## BaYCuS3(130) (Cmcm)
the study of adsorption in HSE06+D4 (starting from r2SCAN's structures) results
adsorption energy of O by HSE06+D4: 1.57 eV
adsorption energy of CO by HSE06+D4: -0.52 eV
adsorption energy of O less that of CO by HSE06+D4: 2.09 eV